Task: estimate the HSE06 on r²SCAN geometries result for an O atom (bonded to 1 In, 1 Ga and 1 Zn; 3.78 Å from the defect) at interstitial H (charge -1; as a hydroxyl; nearest metals Zn at 2.4 Å, Zn at 2.5 Å, Zn at 2.6 Å, In at 3.3 Å and Ga at 3.4 Å) in reduced-density amorphous InGaZnO4 (ρ = 5.53 g cm⁻³) (remark: such values missed their lab check; a learned potential made the glass; it may ionize in a larger cell; metals trap two of the electrons, and in HSE06 such forms are almost never as stable as charge +1; includes a lasting rearrangement of the glass).
Answer: ¹⁷O C_Q 3.93 MHz